Computed values

compound & space group & functional & remark & result \\
\hline
Nb$_7$C$_2$ & P2$_1$ & r2SCAN & - & net magnetization 0.00 μB per atom \\
Na$_2$ZnBe$_2$O$_4$ & Cm & r2SCAN & - & calculated density 2.92 g cm⁻³; E$_{compound}$ − E$_{competing}$ phases 145 meV atom⁻¹; atomisation energy per atom 4.55 eV/atom \\
FeGa$_2$Al & P6$_3$/mmc & r2SCAN & - & maximum local magnetic moment 1.35 Bohr magnetons; saturation magnetisation μ_0M_s 0.00 T; absolute spin polarisation at the Fermi level 0.00 %; ferromagnetic stabilization energy relative to the lowest competing magnetic order -46 meV per magnetic atom \\
Zn3CoTaN4 & Pm & r2SCAN & the magnetic order is undecided & net magnetization 0.15 μB per atom \\